Cu, thin (001)-oriented layer, about 14 Å thick, with ruthenium in place of the outermost copper by PBEsol (remark: doubtful) => N(E) within ~0.2 eV of EF 0.758 states/eV per atom
(11-20)-oriented ZrWC2 surface (P-6m2, #187), 9.1 Å thin film by optB88-vdW => N(E) within ~0.2 eV of EF 0.641 states/eV per atom
(10-10)-oriented MoN surface (P63/mmc, #194), 4.9 Å thin film by PBE => N(E) within ~0.2 eV of EF 0.527 states/eV per atom
TiMo (Cmmm), (010) surface, 4.7 Å film by LDA => N(E) within ~0.2 eV of EF 1.137 states/eV per atom
(110)-oriented rock-salt MnO surface (Fm-3m, #225), 9.4 Å thin film by LDA (remark: not the ground state) => N(E) within ~0.2 eV of EF 0.544 states/eV per atom, spin polarisation in the vicinity of the Fermi level 17.07 %, largest single-site spin moment (m_max) 4.600 Bohr magnetons
MoCo, thin (101)-oriented layer, approximately 8 Å thick, {111} in cubic notation, with iridium replacing the outermost cobalt by PBE => N(E) within ~0.2 eV of EF 1.031 states/eV per atom
(001)-oriented Zr2TiN3 surface (Immm, #71), 14.1 Å thin film by PBEsol => N(E) within ~0.2 eV of EF 0.472 states/eV per atom
(100)-oriented WMo surface (C2/m, #12), 8.9 Å thin film by r2SCAN+SOC => N(E) within ~0.2 eV of EF 0.729 states/eV per atom
AuCuSn2 (P-3m1, #164) by PBEsol+D3 => N(E) within ~0.2 eV of EF 0.317 states/eV per atom
ZrNbCN (R3m, #160) by r²SCAN => N(E) within ~0.2 eV of EF 0.315 states/eV per atom, average Fermi velocity 6.949 10⁵ m/s
Fe4Ni (C2/m, #12) by PBEsol => N(E) within ~0.2 eV of EF 1.118 states/eV per atom, spin polarisation in the vicinity of the Fermi level -17.03 %, largest single-site spin moment (m_max) 2.401 Bohr magnetons
GaBNSb (P3m1, #156) by vdW-DF-cx => N(E) within ~0.2 eV of EF 0.128 states/eV per atom